YPdGa2 (Cmcm) | GGA-PBEsol | rise of the phonon-limited resistivity with temperature at 300 K: 0.35 % per K
TiV3C2As2 (P3m1, trigonal) | GGA-PBEsol | rise of the phonon-limited resistivity with temperature at 300 K: 0.44 % per K
Zr2SiAsPo2 (P-4m2, tetragonal) | GGA-PBEsol | rise of the phonon-limited resistivity with temperature at 300 K: 0.38 % per K
NbBe (Cmcm, orthorhombic) | GGA-PBEsol | rise of the phonon-limited resistivity with temperature at 300 K: 0.39 % per K
LiPd3H2 (Cmmm, orthorhombic) | GGA-PBEsol | rise of the phonon-limited resistivity with temperature at 300 K: 0.51 % per K